| compound | system | functional | bond length from Mn to the ligand's carboxyl O [Å] | shortest bond length from Mn to water [Å] | longest bond length from Mn to water [Å] |
|---|---|---|---|---|---|
| aqueous-phase [Mn(C<sub>3</sub>H<sub>2</sub>O<sub>4</sub>)(H<sub>2</sub>O)<sub>4</sub>]+ | octahedral, quintet, ligand bound by 2 carboxyl O; ligand, in any protonation state: malonate | B3LYP-D4/C-PCM with no outer waters | 1.868 | 2.021 | 2.231 |